compound; symmetry; method; ρλ along the worst axis [×10⁻¹⁶ Ω m²]
Ti4CoGe; P4/mcc, tetragonal; DFT (r2SCAN); 22.7
Ca5Cu2Ga; I4/mcm; DFT (r2SCAN); 31.7